{"compound": "m-HfO2", "system": "complex of Lu on the Hf site and F on the O site (Lu_Hf–F_O), O sublattice position coordinated by 3 Hf atoms, mean separation 2.08 Å, total spin magnetization 1 μB (charge state +1), 0 μB (charge state 0)", "method": "HSE06", "remark": "from an extrapolated curve; such values missed their lab check", "relaxation energy (charge +1, from the geometry of charge 0) [eV]": 1.00, "Huang Rhys factor (charge +1, from the geometry of charge 0)": 32}
{"compound": "Ga1 In1 O4 Zn1", "space_group": "P2/m", "system": "complex of a vacant Zn site and N on the O site (Va_Zn–N_O), cation-ordered model, O sublattice site surrounded by 2 Ga + 2 Zn at 2.03 Å on average, spin moment 0 μB at charge -1 and 1 μB at charge -2, higher-energy local minimum at charge -1", "method": "DD-r2SCAN", "remark": "one charge is never the lowest (negative U); a lower electronic state was found; such values missed their lab check", "relaxation energy (charge -1, from the geometry of charge -2) [eV]": 0.78, "Huang Rhys factor (charge -1, from the geometry of charge -2)": 20, "effective phonon energy (charge -1, along the -1/-2 configuration coordinate) [meV]": 31, "relaxation energy (charge -2, from the geometry of charge -1) [eV]": 0.91, "Huang Rhys factor (charge -2, from the geometry of charge -1)": 23, "effective phonon energy (charge -2, along the -1/-2 configuration coordinate) [meV]": 34}
{"compound": "4H-SiC", "space_group": "P63mc", "system": "interstitial Ru, net spin 1 μB at charge +1 and 0 μB at charge 0, in a metastable form at charge +1", "method": "HISS", "remark": "one charge is never the lowest (negative U); such values missed their lab check", "relaxation energy (charge +1, from the geometry of charge 0) [eV]": 0.46, "Huang Rhys factor (charge +1, from the geometry of charge 0)": 7.9, "effective phonon energy (charge +1, along the +1/0 configuration coordinate) [meV]": 52, "relaxation energy (charge 0, from the geometry of charge +1) [eV]": 0.52, "Huang Rhys factor (charge 0, from the geometry of charge +1)": 8.2, "effective phonon energy (charge 0, along the +1/0 configuration coordinate) [meV]": 58}